First-principles data

[RPBE//r²SCAN+rVV10] bixbyite-type Y2O3(111) with 9.3 HCl per nm² adsorbed on the clean surface, 1.94 nm² cell (remark: a rebuilt layer, which a real surface needn't reach): E_vac(modified) − E_vac(unmodified), each relative to the potential deep in the slab = 1.53 eV
[DFT-HSE06] Si, substitutional cadmium, net spin 3 μB at charge +1 and 2 μB at charge 0 (remark: the spin is unsure; such values missed their lab check): FWHM at 0 K of the luminescence from electron capture by a centre of charge +1 = 0.11 eV